DFT results

| formula | symmetry | case | functional | remark | result |
|---|---|---|---|---|---|
| tetragonal palladium boride (Pd2B) | P42/mnm, tetragonal | - | r2SCAN | - | ρλ product 11.7 10⁻¹⁶ Ω m²; (ρλ)_min (best transport axis) 10.3 10⁻¹⁶ Ω m²; highest ρλ among the transport axes 16.3 10⁻¹⁶ Ω m²; degree of current spin polarization (negative when minority-spin dominated) 0.00 % |
| Zn4Sn3O10 | C2/m | - | r2SCAN | - | enthalpy of formation -1.70 eV per atom |
| trigonal CaBeAlCN | P3m1, trigonal | - | r2SCAN | - | calculated smallest direct gap 1.66 eV |
| orthorhombic lithium rhodium hydride (Li2Rh2H3) | Cmmm, orthorhombic | (201) face | r2SCAN | - | work function φ 4.12 eV |
| Sr2AgCu2V3O12 | C2/c | - | r2SCAN+U | - | volume per atom 12.8 Å³ per atom |
| tetragonal silver zinc gallium selenide (AgZn2GaSe4) | I-4, tetragonal | - | r2SCAN | - | net magnetic moment μ 0.00 μ_B/atom |
| rhombohedral calcium cadmium sulfide (CaCdS2) | R-3m, rhombohedral | - | HSE06 | - | calculated smallest direct gap 3.66 eV |
| LaAgO2 | R-3m | - | r2SCANh | - | volume per atom 19.4 Å³ per atom |
| orthorhombic tantalum chromium boride (TaCrB2) | Amm2, orthorhombic | - | r2SCAN | - | crystallographic density D_x 10.77 g/cm³; atomization energy per atom 6.53 eV per atom; total DOS at the Fermi energy 0.52 per eV per atom |
| half-Heusler TaCoSn | F-43m | temperature: 900, bands: hse06, carriers: holes, doping: 19 | phonons at Γ and the response to a field (r2SCAN) | - | ε_s (AMSET input) 29.5; effective polar-mode energy E_po 38 meV |
| Ta2MoO6 | P42/mnm | - | r2SCAN | - | volume per atom 11.8 Å³ per atom |
| hexagonal Y4AsSe3 | P63/mmc, hexagonal | - | PBEsol | - | enthalpy of formation -1.78 eV per atom |
| cubic intermetallic MnPdCu6 | Fm-3m, cubic | - | r2SCAN | - | B_0 154 GPa |
| tetragonal rubidium thallium indium selenide (Rb2TlInSe4) | I-42m, tetragonal | temperature: 600, bands: hse06, doping: 19 | Boltzmann transport at a constant relaxation time (r2SCAN's bands fitted to HSE06's, with spin-orbit coupling) | - | Seebeck coefficient at 600 K and a hole concentration of 10¹⁹ cm⁻³ in the constant relaxation time approximation 442 uV/K; conductivity effective mass m*_c for 10¹⁹ cm⁻³ p-type doping at 600 K 1.36 m₀; N_v*K* for 10¹⁹ holes/cm³ at T = 600 K 1.2; p-type PF_max (600 K, τ = 10 fs) 21.3 μW/(cm K²); (S²σ)_max for hole doping along the highest-PF axis (CRTA, τ = 10 fs, T = 600 K) 26.4 μW/(cm K²); ratio of the maximum p-type power factor along the best axis to the worst-axis power factor at the same carrier concentration and 600 K 1.4 |
| monoclinic MgIn2P12N22 | Pm, monoclinic | - | HSE06 | - | crystallographic density D_x 3.90 g/cm³; energy relative to competing phases 68 meV per atom |
| trigonal barium lanthanum titanium oxide (BaLa4Ti4O15) | P-3, trigonal | - | r2SCAN | without LO-TO splitting | top zone-centre optical mode 794 cm⁻¹ |
| Zr2TiO3 | P-62m | - | r2SCAN+U | - | B_0 212 GPa |
| triclinic As3Cl7 | P-1, triclinic | - | HSE06 | - | calculated E_g 2.65 eV |
| tetragonal Sc4MgP4S | I4/mmm, tetragonal | gap: HSE06, wavelength: 300, period: 82, width: 25, height: 123 | Meep, on r2SCAN | - | polarization contrast ratio of the wire grid at a wavelength of 300 nm 23.4 dB; transmittance of the wire-grid polarizer at 300 nm 65 % |
| tetragonal nickel beryllium phosphide (Ni2Be2P) | I4mm, tetragonal | - | r2SCAN | - | enthalpy of formation -0.28 eV per atom |
| orthorhombic TiOF | Pmn21, orthorhombic | - | r2SCAN | - | volume per atom 11.6 Å³ per atom |
| YCu3Sc2S6 | P31m | - | an optimally tuned hybrid with spin-orbit coupling | - | calculated E_g 2.38 eV |
| rhombohedral NiTi(BO3)2 | R-3, rhombohedral | temperature: 300 | Boltzmann equation in r2SCAN+U | - | average phonon linewidth-to-frequency ratio at 300 K from the Boltzmann transport equation with r2SCAN+U 1.02 %; coherence fraction κ_C/κ_L at 300 K (r2SCAN+U, BTE) 2.39 % |
| Be2SiS4 | I-42m | - | r2SCAN | - | crystallographic density D_x 2.42 g/cm³; atomization energy per atom 4.42 eV per atom |
| CF4 phase II | - | - | the Bethe-Salpeter equation for an X-ray absorption spectrum (on r2SCAN's bands) | - | X-ray absorption cross section at the first maximum of the carbon K edge from the Bethe–Salpeter equation 35.6 Mb |
| KN3H | P1 | - | HSE06 | - | static relative permittivity 5.5 |
| rhombohedral In2AsTe4 | R-3m, rhombohedral | - | rVV10 | - | volume per atom 31.6 Å³ per atom |
| nickelskutterudite (NiAs3) | Im-3, cubic | - | r2SCAN | - | B_0 104 GPa |
| hexagonal K2HfTe2Cl | P63/mmc, hexagonal | - | r2SCAN+rVV10 | - | variation of reflectance R with polarisation at 555 nm 2 points |
| CsSrSbO3 | P213 | - | r2SCAN | - | crystallographic density D_x 4.50 g/cm³; energy relative to competing phases 71 meV per atom; atomization energy per atom 4.32 eV per atom |
| monoclinic intermetallic Nb3Mo2TcAl2 | C2, monoclinic | - | r2SCAN | - | net magnetic moment μ 0.00 μ_B/atom |
| hexagonal potassium magnesium chloride (K6MgCl8) | P63/mmc, hexagonal | - | r2SCAN | - | volume per atom 31.6 Å³ per atom |